Relaxed structures from a DFT study of interstitial Co at the coherent twin boundary on (111) in Ge (Fd-3m)

They can include metastable forms and reference structures, such as a clean host or a free molecule. Learned potentials proposed many of the starting structures, and made any amorphous part.

A guest at one site (CoGe240, charge +1, net moment 2 μB), relaxed in r2SCAN:
241
Lattice="12.042 -6.9525 0 0 13.9049 0 0 0 32.7976" pbc="T T T"
Co 2.008 0 1.212
Ge 10.022 -3.458 2.449
Ge 8.024 -0.002 2.444
Ge 10.035 3.437 2.437
Ge 2.008 3.464 2.442
Ge 6.035 3.494 2.449
Ge 0.003 6.938 2.443
Ge 4.013 6.938 2.443
Ge 8.033 6.95 2.445
Ge 2.008 10.39 2.447
Ge 6.022 10.39 2.437
Ge 4.138 0.026 2.464
Ge 11.919 6.978 2.464
Ge 12.023 -4.611 3.278
Ge 6.066 -1.221 3.299
Ge 10.032 -1.15 3.273
Ge 4.035 2.342 3.278
Ge 8.021 2.309 3.274
Ge 12.041 2.295 3.275
Ge 9.993 5.732 3.299
Ge 2.008 5.782 3.271
Ge 6.026 5.803 3.273
Ge 4.018 9.247 3.275
Ge 8.037 9.261 3.274
Ge 2.008 12.696 3.289
Ge 8.028 -4.634 5.728
Ge 12.033 -4.626 5.731
Ge 6.029 -1.166 5.746
Ge 10.034 -1.152 5.726
Ge 2.007 -1.133 5.743
Ge 4.023 2.327 5.731
Ge 8.028 2.318 5.728
Ge 2.007 5.79 5.725
Ge 6.022 5.8 5.727
Ge 10.027 5.786 5.746
Ge 0.002 9.265 5.726
Ge 4.012 9.265 5.726
Ge 2.008 1.186 6.548
Ge 6.025 1.158 6.55
Ge 2.008 8.107 6.548
Ge 10.033 8.11 6.55
Ge 0.001 11.584 6.544
Ge 4.015 11.584 6.544
Ge 8.039 -2.32 6.559
Ge 12.04 -2.31 6.551
Ge 10.035 1.163 6.552
Ge 4.018 4.643 6.551
Ge 8.019 4.632 6.558
Ge 6.023 8.115 6.552
Ge 10.035 -5.795 9.027
Ge 8.033 -2.32 9.033
Ge 2.008 1.162 9.027
Ge 6.022 1.157 9.027
Ge 10.035 1.16 9.028
Ge 0 4.637 9.028
Ge 4.016 4.637 9.028
Ge 8.025 4.633 9.033
Ge 2.008 8.109 9.026
Ge 6.022 8.113 9.029
Ge 0.004 11.587 9.025
Ge 4.011 11.587 9.025
Ge 12.04 -4.634 9.846
Ge 2.007 -1.157 9.846
Ge 6.021 -1.162 9.844
Ge 10.036 -1.157 9.85
Ge 4.015 2.318 9.845
Ge 8.027 2.315 9.849
Ge 2.007 5.792 9.847
Ge 6.02 5.795 9.85
Ge 10.035 5.791 9.844
Ge 0.001 9.269 9.845
Ge 4.013 9.269 9.845
Ge 8.029 9.268 9.85
Ge 8.03 -4.636 12.302
Ge 2.008 -1.158 12.3
Ge 6.021 -1.16 12.299
Ge 10.037 -1.158 12.303
Ge 0.001 2.318 12.3
Ge 4.015 2.318 12.3
Ge 8.029 2.316 12.302
Ge 2.008 5.793 12.301
Ge 6.022 5.795 12.303
Ge 10.037 5.792 12.299
Ge 0.002 9.27 12.3
Ge 4.015 9.27 12.3
Ge 6.021 -3.477 13.115
Ge 10.036 -3.476 13.115
Ge 0 0 13.114
Ge 4.015 0 13.114
Ge 8.027 -0.002 13.115
Ge 2.007 3.475 13.115
Ge 6.021 3.476 13.115
Ge 10.036 3.475 13.115
Ge 0.001 6.952 13.116
Ge 4.014 6.953 13.116
Ge 8.029 6.951 13.115
Ge 2.007 10.429 13.114
Ge 6.022 -3.477 15.571
Ge 10.036 -3.477 15.571
Ge 0.001 -0.001 15.571
Ge 4.015 -0.001 15.571
Ge 8.028 -0.001 15.572
Ge 2.008 3.475 15.571
Ge 6.022 3.476 15.571
Ge 10.036 3.475 15.571
Ge 0.001 6.952 15.572
Ge 4.015 6.952 15.572
Ge 8.03 6.951 15.572
Ge 2.008 10.429 15.57
Ge 10.035 -5.795 16.386
Ge 4.014 -2.319 16.386
Ge 8.028 -2.319 16.387
Ge 2.007 1.157 16.386
Ge 6.021 1.158 16.386
Ge 10.035 1.157 16.386
Ge 0 4.634 16.386
Ge 4.014 4.634 16.386
Ge 8.029 4.633 16.387
Ge 2.007 8.111 16.386
Ge 6.022 8.11 16.386
Ge 0 11.586 16.386
Ge 10.036 -5.795 18.842
Ge 4.015 -2.319 18.842
Ge 8.028 -2.319 18.843
Ge 2.008 1.157 18.842
Ge 6.022 1.158 18.842
Ge 10.035 1.157 18.843
Ge 0.001 4.633 18.842
Ge 4.015 4.634 18.842
Ge 8.029 4.633 18.843
Ge 2.008 8.11 18.842
Ge 6.022 8.11 18.843
Ge 0.001 11.586 18.842
Ge 6.021 -1.16 19.657
Ge 10.035 -1.161 19.657
Ge 0 2.315 19.657
Ge 4.014 2.316 19.657
Ge 8.028 2.316 19.658
Ge 2.007 5.792 19.656
Ge 6.021 5.791 19.657
Ge 10.035 5.793 19.657
Ge 0 9.268 19.656
Ge 4.014 9.268 19.656
Ge 8.028 9.268 19.658
Ge 2.007 12.744 19.657
Ge 8.029 -4.636 22.111
Ge 2.008 -1.161 22.112
Ge 6.022 -1.159 22.11
Ge 10.036 -1.161 22.111
Ge 0.002 2.316 22.111
Ge 4.015 2.316 22.111
Ge 8.029 2.316 22.111
Ge 2.008 5.793 22.11
Ge 6.022 5.791 22.111
Ge 10.037 5.793 22.11
Ge 0.001 9.268 22.11
Ge 4.015 9.268 22.11
Ge 6.021 -3.477 22.927
Ge 10.037 -3.479 22.931
Ge 0.001 -0.002 22.931
Ge 4.014 -0.002 22.931
Ge 8.029 -0.002 22.929
Ge 2.007 3.475 22.929
Ge 6.02 3.473 22.931
Ge 10.036 3.475 22.927
Ge 0 6.95 22.928
Ge 4.015 6.95 22.929
Ge 8.028 6.95 22.929
Ge 2.007 10.426 22.93
Ge 6.019 -3.476 25.403
Ge 10.036 -3.48 25.409
Ge 4.014 -0.002 25.409
Ge 8.029 -0.002 25.405
Ge 2.007 3.477 25.405
Ge 6.021 3.473 25.409
Ge 10.038 3.476 25.403
Ge 0 6.949 25.405
Ge 4.015 6.949 25.405
Ge 8.027 6.95 25.405
Ge 2.007 10.423 25.407
Ge 0.001 13.903 25.409
Ge 6.023 -1.159 26.226
Ge 10.036 -1.162 26.225
Ge 0.006 2.316 26.228
Ge 4.011 2.316 26.228
Ge 8.033 2.317 26.22
Ge 2.008 5.794 26.227
Ge 6.022 5.791 26.225
Ge 10.036 5.793 26.226
Ge 0 9.267 26.225
Ge 4.017 9.267 26.225
Ge 8.025 9.27 26.22
Ge 2.008 12.741 26.225
Ge 6.024 -1.161 28.679
Ge 10.034 -1.164 28.678
Ge 0 2.319 28.685
Ge 4.015 2.319 28.685
Ge 8.038 2.318 28.671
Ge 12.039 2.308 28.678
Ge 2.007 5.795 28.681
Ge 6.022 5.788 28.678
Ge 10.032 5.792 28.68
Ge 4.017 9.26 28.678
Ge 8.018 9.271 28.671
Ge 2.007 12.717 28.681
Ge 10.029 -5.789 29.479
Ge 8.029 -2.32 29.497
Ge 2.008 1.131 29.481
Ge 6.029 1.164 29.479
Ge 10.035 1.151 29.499
Ge 0.003 4.638 29.499
Ge 4.013 4.638 29.499
Ge 8.029 4.633 29.498
Ge 12.034 4.624 29.494
Ge 2.008 8.112 29.5
Ge 6.023 8.103 29.499
Ge 4.024 11.576 29.494
Ge 9.992 -5.734 31.93
Ge 2.007 1.209 31.937
Ge 6.064 1.219 31.93
Ge 8.02 -2.311 31.954
Ge 12.04 -2.296 31.953
Ge 10.032 1.148 31.956
Ge 8.036 4.642 31.954
Ge 12.022 4.609 31.95
Ge 4.017 4.656 31.953
Ge 2.008 8.121 31.957
Ge 6.025 8.1 31.956
Ge 4.035 11.562 31.95
Ge 10.036 -3.439 32.792
Ge 4.139 -0.028 32.766
Ge 8.025 0 32.784
Ge 2.008 3.514 32.781
Ge 6.022 3.514 32.792
Ge 10.022 3.456 32.779
Ge 11.919 6.924 32.766
Ge 0.003 6.965 32.785
Ge 4.013 6.965 32.785
Ge 8.033 6.953 32.785
Ge 2.008 10.439 32.787
Ge 6.036 10.409 32.779

A guest at one site (CoGe240, charge +1, net moment 2 μB), relaxed in r2SCAN:
241
Lattice="12.042 -6.9525 0 0 13.9049 0 0 0 32.7976" pbc="T T T"
Ge 10.033 -3.476 2.437
Ge 4.016 -0.042 2.405
Ge 8.032 -0.003 2.434
Ge 1.973 3.496 2.405
Ge 6.058 3.495 2.405
Ge 10.039 3.476 2.437
Ge 12.041 6.95 2.434
Ge -0.001 6.953 2.437
Ge 4.016 6.955 2.434
Ge 8.032 6.953 2.437
Ge 2.008 10.424 2.437
Ge 6.023 10.425 2.437
Ge 4.016 2.317 3.075
Ge 8.03 -4.636 3.258
Ge 12.038 -4.64 3.255
Ge 6.03 -1.162 3.255
Ge 10.038 -1.16 3.257
Ge 8.036 2.312 3.255
Ge 2.01 5.8 3.256
Ge 6.022 5.8 3.255
Ge 10.037 5.793 3.257
Ge 0.002 9.269 3.258
Ge 4.016 9.27 3.257
Ge 2.002 12.743 3.255
Ge 4.017 2.316 5.495
Ge 8.03 -4.636 5.713
Ge 12.037 -4.623 5.712
Ge 6.015 -1.173 5.712
Ge 10.029 -1.156 5.71
Ge 8.037 2.329 5.712
Ge 1.994 5.791 5.712
Ge 6.037 5.792 5.712
Ge 10.044 5.796 5.71
Ge 0.002 9.269 5.713
Ge 4.016 9.26 5.71
Ge 2.016 12.732 5.712
Ge 10.038 -5.794 6.539
Ge 8.03 -2.318 6.54
Ge 12.034 -2.312 6.539
Ge 1.997 1.151 6.526
Ge 6.036 1.151 6.525
Ge 10.037 1.159 6.54
Ge 4.017 4.647 6.527
Ge 8.04 4.64 6.539
Ge 2.009 8.109 6.539
Ge 6.024 8.11 6.54
Ge 0.003 11.587 6.54
Ge 4.016 11.575 6.539
Co 4.01 2.314 7.809
Ge 10.039 -5.792 9.015
Ge 8.027 -2.317 9.015
Ge 12.032 -2.311 9.012
Ge 2.002 1.155 9.025
Ge 6.028 1.155 9.024
Ge 10.034 1.16 9.015
Ge 4.015 4.641 9.025
Ge 8.042 4.641 9.012
Ge 2.008 8.108 9.015
Ge 6.023 8.107 9.015
Ge 0.005 11.589 9.015
Ge 4.016 11.573 9.012
Ge 8.029 -4.636 9.843
Ge 12.04 -4.62 9.842
Ge 6.01 -1.169 9.841
Ge 10.028 -1.155 9.844
Ge 8.031 2.332 9.841
Ge 1.993 5.788 9.841
Ge 6.037 5.787 9.841
Ge 10.045 5.798 9.844
Ge 0.001 9.27 9.843
Ge 4.015 9.259 9.844
Ge 2.021 12.735 9.842
Ge 4.015 2.317 10.088
Ge 8.03 -4.635 12.297
Ge 12.038 -4.64 12.298
Ge 6.03 -1.161 12.298
Ge 10.037 -1.159 12.297
Ge 8.035 2.313 12.298
Ge 2.01 5.801 12.298
Ge 6.022 5.801 12.298
Ge 10.037 5.794 12.298
Ge 0.002 9.27 12.297
Ge 4.016 9.271 12.298
Ge 2.002 12.743 12.298
Ge 4.016 2.317 12.5
Ge 10.033 -3.475 13.118
Ge 8.032 -0.002 13.121
Ge 12.041 0.001 13.118
Ge 10.039 3.477 13.118
Ge 4.015 6.955 13.121
Ge 8.032 6.954 13.118
Ge 2.008 10.425 13.118
Ge 6.022 10.425 13.118
Ge -0.001 13.903 13.121
Ge 4.015 -0.047 13.154
Ge 1.968 3.499 13.154
Ge 6.062 3.499 13.154
Ge 6.023 -3.477 15.576
Ge 10.036 -3.476 15.576
Ge 0 -0.001 15.578
Ge 4.015 -0.011 15.606
Ge 8.031 -0.001 15.578
Ge 1.999 3.482 15.606
Ge 6.032 3.482 15.606
Ge 10.037 3.476 15.576
Ge 0.001 6.953 15.576
Ge 4.015 6.954 15.578
Ge 8.029 6.953 15.576
Ge 2.008 10.428 15.576
Ge 10.035 -5.793 16.393
Ge 8.028 -2.319 16.393
Ge 12.032 -2.312 16.406
Ge 2.004 1.156 16.401
Ge 6.026 1.156 16.401
Ge 10.036 1.159 16.393
Ge 4.015 4.639 16.401
Ge 8.039 4.641 16.406
Ge 2.007 8.111 16.393
Ge 6.022 8.111 16.393
Ge 0.001 11.586 16.393
Ge 4.015 11.575 16.406
Ge 10.036 -5.794 18.85
Ge 8.029 -2.318 18.85
Ge 12.039 -2.315 18.859
Ge 2.007 1.158 18.856
Ge 6.023 1.158 18.856
Ge 10.036 1.159 18.85
Ge 4.015 4.636 18.856
Ge 8.033 4.637 18.859
Ge 2.007 8.111 18.85
Ge 6.022 8.111 18.85
Ge 0.001 11.587 18.85
Ge 4.015 11.582 18.859
Ge 8.028 -4.636 19.665
Ge 12.04 -4.635 19.668
Ge 6.021 -1.161 19.668
Ge 10.032 -1.157 19.669
Ge 4.014 2.317 19.668
Ge 8.03 2.317 19.668
Ge 2.006 5.794 19.668
Ge 6.022 5.794 19.668
Ge 10.039 5.795 19.67
Ge 0 9.269 19.665
Ge 4.014 9.265 19.67
Ge 2.007 12.744 19.668
Ge 8.029 -4.635 22.119
Ge 2.008 -1.16 22.121
Ge 6.022 -1.16 22.121
Ge 10.034 -1.158 22.122
Ge 0 2.318 22.121
Ge 4.015 2.317 22.121
Ge 8.03 2.318 22.121
Ge 2.008 5.794 22.121
Ge 6.023 5.794 22.121
Ge 10.038 5.794 22.122
Ge 0.001 9.27 22.119
Ge 4.015 9.268 22.122
Ge 10.034 -3.477 22.938
Ge 0.002 0 22.939
Ge 4.014 -0.001 22.938
Ge 8.027 0 22.939
Ge 2.007 3.476 22.938
Ge 6.022 3.476 22.938
Ge 10.036 3.476 22.939
Ge -0.001 6.952 22.938
Ge 4.014 6.95 22.939
Ge 8.029 6.952 22.939
Ge 2.007 10.427 22.938
Ge 6.021 10.427 22.938
Ge 10.035 -3.477 25.415
Ge 0.002 0 25.414
Ge 4.014 -0.002 25.415
Ge 8.027 0 25.414
Ge 2.007 3.475 25.415
Ge 6.022 3.475 25.415
Ge 10.036 3.476 25.415
Ge 0 6.952 25.415
Ge 4.014 6.95 25.415
Ge 8.029 6.952 25.415
Ge 2.007 10.427 25.415
Ge 6.021 10.427 25.415
Ge 8.029 -4.636 26.234
Ge 2.008 -1.16 26.233
Ge 6.022 -1.16 26.233
Ge 10.035 -1.158 26.232
Ge 0.001 2.317 26.233
Ge 4.015 2.317 26.233
Ge 8.03 2.317 26.233
Ge 2.008 5.794 26.233
Ge 6.023 5.794 26.233
Ge 10.038 5.794 26.232
Ge 0.001 9.269 26.234
Ge 4.015 9.268 26.232
Ge 8.028 -4.636 28.688
Ge 6.021 -1.162 28.686
Ge 10.032 -1.158 28.684
Ge -0.001 2.317 28.686
Ge 4.014 2.316 28.686
Ge 8.03 2.317 28.686
Ge 2.006 5.793 28.686
Ge 6.023 5.793 28.686
Ge 10.038 5.794 28.684
Ge 0 9.269 28.688
Ge 4.014 9.265 28.684
Ge 2.007 12.743 28.685
Ge 10.036 -5.794 29.503
Ge 8.029 -2.319 29.503
Ge 12.039 -2.316 29.495
Ge 2.007 1.157 29.497
Ge 6.023 1.157 29.497
Ge 10.036 1.158 29.503
Ge 4.015 4.635 29.497
Ge 8.033 4.636 29.495
Ge 2.008 8.11 29.503
Ge 6.022 8.11 29.503
Ge 0.001 11.586 29.503
Ge 4.015 11.582 29.495
Ge 12.034 -2.314 31.948
Ge 8.038 4.639 31.948
Ge 4.015 11.575 31.948
Ge 10.036 -5.794 31.959
Ge 8.028 -2.32 31.959
Ge 2.005 1.155 31.952
Ge 6.025 1.155 31.952
Ge 10.036 1.158 31.959
Ge 4.015 4.637 31.952
Ge 2.007 8.11 31.959
Ge 6.023 8.11 31.959
Ge 0.002 11.585 31.959
Ge 6.023 -3.478 32.776
Ge 10.036 -3.477 32.777
Ge 0.001 -0.002 32.775
Ge 4.016 -0.011 32.75
Ge 8.031 -0.002 32.775
Ge 2 3.48 32.75
Ge 6.031 3.48 32.75
Ge 10.038 3.475 32.777
Ge 0.001 6.952 32.777
Ge 4.016 6.953 32.775
Ge 8.03 6.952 32.777
Ge 2.008 10.427 32.777

A guest at one site (CoGe240, charge +1, net moment 2 μB), relaxed in r2SCAN:
241
Lattice="12.042 -6.9525 0 0 13.9049 0 0 0 32.7976" pbc="T T T"
Ge 6.024 -3.476 2.435
Ge 10.033 -3.476 2.433
Ge 4.017 -0.008 2.429
Ge 8.025 0.002 2.433
Ge 12.025 0.013 2.422
Ge 2.008 3.437 2.417
Ge 6.025 3.476 2.434
Ge 10.034 3.476 2.435
Ge 4.033 6.965 2.422
Ge 8.033 6.954 2.433
Ge 2.008 10.434 2.434
Ge -0.001 13.896 2.429
Ge 2.009 5.777 3.149
Ge 12.035 -4.646 3.244
Ge 10.032 -1.158 3.249
Ge 4.024 2.307 3.244
Ge 6.027 5.795 3.249
Ge 8.029 -4.635 3.255
Ge 2.009 -1.155 3.255
Ge 6.023 -1.16 3.255
Ge 8.03 2.318 3.255
Ge 10.036 5.792 3.255
Ge 0.004 9.278 3.255
Ge 4.013 9.278 3.255
Ge 2.008 5.876 5.576
Ge 12.041 -4.659 5.696
Ge 8.037 -4.625 5.709
Ge 2.008 -1.153 5.71
Ge 6.025 -1.154 5.709
Ge 10.015 -1.122 5.704
Ge 4.017 2.294 5.695
Ge 8.02 2.328 5.709
Ge 12.032 2.342 5.709
Ge 6.044 5.831 5.704
Ge 10.033 5.799 5.709
Ge 4.026 9.294 5.709
Ge 11.971 -2.353 6.521
Ge 4.018 -2.3 6.54
Ge 8.028 -2.311 6.541
Ge 2.009 1.161 6.54
Ge 6.026 1.157 6.54
Ge 10.034 1.185 6.542
Ge 4.088 4.6 6.521
Ge 8.031 4.642 6.541
Ge 6.025 8.138 6.542
Ge 10.032 8.11 6.54
Ge 2.008 8.15 6.527
Ge -0.001 11.605 6.54
Co 2.008 5.161 7.778
Ge 11.971 -2.353 9.036
Ge 4.018 -2.3 9.017
Ge 8.028 -2.311 9.017
Ge 2.008 1.161 9.017
Ge 6.026 1.158 9.017
Ge 10.034 1.185 9.016
Ge 4.088 4.6 9.036
Ge 8.031 4.642 9.017
Ge 6.025 8.138 9.016
Ge 10.032 8.11 9.018
Ge 2.008 8.15 9.031
Ge -0.001 11.605 9.017
Ge 8.037 -4.625 9.848
Ge 2.008 -1.153 9.847
Ge 6.025 -1.154 9.848
Ge 8.02 2.328 9.848
Ge 12.032 2.342 9.848
Ge 10.033 5.799 9.848
Ge 4.026 9.294 9.848
Ge 12.041 -4.658 9.862
Ge 10.014 -1.122 9.854
Ge 4.017 2.295 9.862
Ge 6.043 5.831 9.853
Ge 2.007 5.876 9.981
Ge 8.029 -4.635 12.302
Ge 12.035 -4.646 12.313
Ge 2.009 -1.155 12.302
Ge 6.023 -1.16 12.302
Ge 10.032 -1.158 12.308
Ge 4.024 2.307 12.313
Ge 8.03 2.318 12.302
Ge 6.027 5.795 12.308
Ge 10.036 5.792 12.302
Ge 0.004 9.278 12.303
Ge 4.013 9.278 12.303
Ge 2.009 5.777 12.408
Ge 6.024 -3.476 13.122
Ge 10.033 -3.476 13.124
Ge 4.017 -0.008 13.128
Ge 8.025 0.002 13.124
Ge 12.025 0.013 13.135
Ge 2.008 3.437 13.14
Ge 6.025 3.476 13.124
Ge 10.034 3.476 13.122
Ge 4.033 6.965 13.136
Ge 8.033 6.954 13.124
Ge 2.008 10.434 13.123
Ge -0.001 13.896 13.128
Ge 6.023 -3.476 15.579
Ge 10.035 -3.476 15.58
Ge 4.016 -0.003 15.583
Ge 8.029 0.001 15.58
Ge 12.041 0.003 15.591
Ge 2.009 3.47 15.595
Ge 6.024 3.477 15.58
Ge 10.037 3.477 15.579
Ge 4.019 6.955 15.591
Ge 8.031 6.953 15.58
Ge 2.009 10.431 15.58
Ge 0.001 13.902 15.583
Ge 10.036 -5.794 16.397
Ge 4.016 -2.319 16.399
Ge 8.028 -2.317 16.396
Ge 2.008 1.151 16.403
Ge 6.021 1.159 16.397
Ge 10.031 1.161 16.4
Ge -0.001 4.634 16.398
Ge 4.017 4.634 16.398
Ge 8.03 4.635 16.396
Ge 2.008 8.114 16.399
Ge 6.027 8.114 16.4
Ge 0 11.585 16.399
Ge 10.036 -5.794 18.853
Ge 4.016 -2.319 18.854
Ge 8.029 -2.318 18.853
Ge 2.008 1.156 18.857
Ge 6.022 1.159 18.853
Ge 10.035 1.159 18.856
Ge 0.001 4.635 18.854
Ge 4.016 4.635 18.854
Ge 8.03 4.635 18.852
Ge 2.008 8.112 18.855
Ge 6.024 8.112 18.856
Ge 0.001 11.586 18.854
Ge 8.03 -4.635 19.668
Ge 6.022 -1.159 19.667
Ge 10.035 -1.159 19.668
Ge 0.001 2.316 19.668
Ge 4.015 2.316 19.668
Ge 8.028 2.318 19.668
Ge 2.008 5.793 19.667
Ge 6.022 5.793 19.668
Ge 10.036 5.793 19.667
Ge 0 9.269 19.669
Ge 4.015 9.269 19.669
Ge 2.008 12.743 19.669
Ge 8.03 -4.635 22.121
Ge 2.009 -1.16 22.122
Ge 6.023 -1.159 22.12
Ge 10.037 -1.159 22.121
Ge 0.002 2.317 22.121
Ge 4.016 2.317 22.121
Ge 8.029 2.318 22.121
Ge 2.009 5.794 22.121
Ge 6.023 5.794 22.121
Ge 10.037 5.794 22.12
Ge 0.002 9.269 22.122
Ge 4.016 9.269 22.122
Ge 6.022 -3.477 22.939
Ge 10.036 -3.477 22.939
Ge 0.001 -0.001 22.939
Ge 4.015 -0.001 22.939
Ge 8.029 0 22.939
Ge 2.008 3.476 22.939
Ge 6.022 3.476 22.939
Ge 10.036 3.476 22.939
Ge 0.001 6.951 22.939
Ge 4.015 6.951 22.939
Ge 8.029 6.952 22.939
Ge 2.008 10.427 22.94
Ge 6.022 -3.477 25.416
Ge 10.036 -3.477 25.415
Ge 0.001 -0.001 25.416
Ge 4.015 -0.001 25.416
Ge 8.029 0 25.416
Ge 2.008 3.476 25.416
Ge 6.022 3.476 25.415
Ge 10.036 3.476 25.416
Ge 0.001 6.951 25.416
Ge 4.015 6.951 25.416
Ge 8.029 6.952 25.416
Ge 2.008 10.427 25.415
Ge 8.03 -4.635 26.233
Ge 2.009 -1.16 26.233
Ge 6.023 -1.159 26.234
Ge 10.037 -1.159 26.234
Ge 0.002 2.317 26.234
Ge 4.016 2.317 26.234
Ge 8.03 2.318 26.233
Ge 2.009 5.794 26.234
Ge 6.023 5.794 26.234
Ge 10.037 5.794 26.234
Ge 0.002 9.27 26.233
Ge 4.016 9.269 26.233
Ge 8.03 -4.635 28.686
Ge 6.022 -1.159 28.688
Ge 10.035 -1.159 28.687
Ge 0.001 2.316 28.687
Ge 4.015 2.316 28.687
Ge 8.028 2.318 28.686
Ge 2.008 5.793 28.687
Ge 6.022 5.793 28.687
Ge 10.036 5.793 28.688
Ge 0 9.269 28.686
Ge 4.015 9.269 28.686
Ge 2.008 12.743 28.685
Ge 10.036 -5.794 29.502
Ge 4.016 -2.319 29.501
Ge 8.029 -2.318 29.502
Ge 2.008 1.156 29.498
Ge 6.022 1.159 29.502
Ge 10.035 1.159 29.499
Ge 0.001 4.635 29.501
Ge 4.016 4.635 29.5
Ge 8.03 4.635 29.502
Ge 2.008 8.112 29.5
Ge 6.024 8.112 29.499
Ge 0.001 11.586 29.501
Ge 10.037 -5.794 31.958
Ge 4.016 -2.319 31.956
Ge 8.028 -2.317 31.959
Ge 2.008 1.151 31.952
Ge 6.022 1.159 31.958
Ge 10.031 1.161 31.954
Ge -0.001 4.634 31.957
Ge 4.017 4.634 31.957
Ge 8.03 4.635 31.959
Ge 2.008 8.114 31.956
Ge 6.027 8.114 31.954
Ge 0 11.586 31.956
Ge 6.023 -3.476 32.776
Ge 10.035 -3.476 32.775
Ge 4.016 -0.003 32.772
Ge 8.029 0.001 32.774
Ge 12.041 0.003 32.763
Ge 2.009 3.47 32.76
Ge 6.024 3.477 32.775
Ge 10.037 3.477 32.776
Ge 4.019 6.955 32.763
Ge 8.031 6.953 32.774
Ge 2.009 10.431 32.775
Ge 0.001 13.902 32.772
